Calculated properties

With HSE06, we obtain for Ga substituting for Sn in SnSb2Te4 [R-3m] (1 in 4) a calculated widest gap near the Fermi level of 0.381 eV and a calculated gap between filled and empty levels of 0.000 eV.
Calculations on a neutral Ir vacancy defect (v_Ir) in Ti₃Ir [Fm3̄m] (32-atom supercell, Ir-rich conditions) with r2SCAN yield a formation energy of 5.46 eV.
With N12, we obtain for YAlO₃ (0 1 0) [Pmc2₁] (11.3 Å thick film) a calculated band gap of 3.76 eV.
Calculations on Mo₂C [I4/mcm] with r²SCAN+rVV10 yield a volume of 11.6 Å³ per atom.
With PBEsol, we obtain for a (110) film of IrRhZnSn (about 9 Å thick, with Co for the outermost Ir) a magnetic moment of 0.11 μB per atom.
With rVV10, we obtain for a neutral Te-on-In antisite (Te_In) (6-fold site) in In₂Sb₂SeTe₅ [Cm] (30-atom supercell, elemental reference states) a formation energy of 0.83 eV.
With r2SCAN, we obtain for Ca₂PtO₄ (1 0 0) [Pbam] (5.7 Å thick film) a surface energy of 1.97 J/m².
Calculations on MgYPd₅As₂ [P4/mmm] with MACE-MPA-0 (machine-learned potential) yield a bulk modulus of 103 GPa.
With r2SCAN, we obtain for Ru₅Rh [R32] a lattice constant a of 4.683 Å and a lattice constant c of 12.81 Å.
Calculations on Zn3Si2GeP6 [C2] with MACE-MPA-0 (machine-learned potential) yield a transverse speed of sound in a polycrystal of 3.265 km/s and an elastic Debye temperature of 400.3 K.
With WC, we obtain for Ta₃B₄ [Immm] a density of states within about 0.4 eV of the Fermi level of 0.272 states/eV per atom.
With PBEsol, we obtain for Sc incorporated on the Y sublattice (Sc_Y) in Mg₆YTi [P4/mmm] (on 1 of 4 sublattice sites) a spin polarisation near the Fermi level of 2.15 % and a largest spin moment on one atom of 1.267 μB.
With HSE06, we obtain for HfPb₅O₈ [P4̄b2] (dopants on mutually distant sites) a shortest distance between the two Hf atoms of 6.316 Å.
With SevenNet-0 (machine-learned potential), we obtain for a neutral Sn vacancy (site 3 of 3) in SrNb6Sn6 [P6/mmm] (26-atom cell, from the pure elements) a formation energy of 2.59 eV.
With TM, we obtain for Zr₅Ru (1 0 0) [C2/m] (5.1 Å thick film) a work function of 3.62 eV.
With r2SCAN, we obtain for CsRbPdSe₂ [Imm2] a hole mass (harmonic mean over directions) of 1.232 m_e.
Calculations on a (001) film of AgBS2 (about 9 Å thick (on the ordered crystal's own axes), with O for the outermost S) with r2SCAN yield a calculated band gap of 2.21 eV.
With rev-vdW-DF2, we obtain for a sheet of SbSe2 [P-3m1] (5 layers) a density of states within about 0.2 eV of the Fermi level of 0.596 states/eV per atom.
With r2SCAN, we obtain for Cl substituting for C in Ni3C [R-3c] (1 in 8) a lattice constant a of 4.639 Å, a lattice constant c of 12.81 Å, a mean distance from the doped site to its 6 nearest neighbours of 2.115 Å and a change in volume per atom of 3.850 %.
With HSE06, we obtain for NaTaN₂ [I4̄2d] a calculated band gap of 3.81 eV.
Calculations on Bi incorporated on the Sn sublattice (Bi_Sn) (site 1 of 2) in YRu₄Sn₆ [I4̄2m] (on 1 of 18 sublattice sites) with r2SCAN yield a lattice constant a of 6.883 Å, a lattice constant c of 9.801 Å, a mean distance from the doped site to its 4 nearest neighbours of 2.668 Å and a change in volume per atom of 0.493 %.
With SevenNet-0 (machine-learned potential), we obtain for Ba₃In₂As₃P [Cm] a formation energy of -0.83 eV per atom.
With AM05, we obtain for Pb incorporated on the Sb sublattice (Pb_Sb) in Ni₃Sb [Pm3̄n] (on 1 of 8 sublattice sites) a density of states within about 0.4 eV of the Fermi level of 1.249 states/eV per atom.
Calculations on Rb₂LiRhBr₆ [P3̄m1] with HSE06 yield a formation energy of -1.44 eV per atom.
Calculations on Co incorporated on the Pt sublattice (Co_Pt) (site 3 of 4) in Sc₂Pt₉Bi [P4/mmm] (on 1 of 18 sublattice sites) with PBEsol+DMFT yield a largest lasting moment of a d shell in the paramagnet of 1.511 μB and a largest instantaneous moment of a d shell of 1.828 μB.
Calculations on RuAl₂ (0 0 1) [I4/mmm] (8.4 Å thick film) with PBEsol yield a surface energy of 1.85 J/m².
With HISS, we obtain for Sc₄IrCu₂Al [R3̄m] a density of states within about 0.2 eV of the Fermi level of 0.450 states/eV per atom.
With r2SCAN, we obtain for Cs₂SnCl₄Br₂ (1 0 0) [I4/mmm] (11.3 Å thick film) an ionization energy of 7.20 eV.
Calculations on Ba5Sr2Ca5 [C2/m] with PBEsol yield a density of states within about 0.4 eV of the Fermi level of 1.400 states/eV per atom.
Calculations on VFeGa (1 1 0) [I4mm] (6.0 Å thick film) with r²SCAN+rVV10 yield a density of states within about 0.2 eV of the Fermi level of 1.058 states/eV per atom.
With HSE06, we obtain for a neutral Pd-on-Ca antisite (Pd_Ca) in Ca₂Pd₃AuSi₄ [P4̄m2] (30-atom supercell, elemental reference states) (remark: doubtful: it includes the strain energy of another functional's geometry) a formation energy of 2.00 eV.
With r2SCAN, we obtain for Sn₂Ge₃STe₄ [Cm] a mean distance from Ge to its nearest neighbour of 2.454 Å.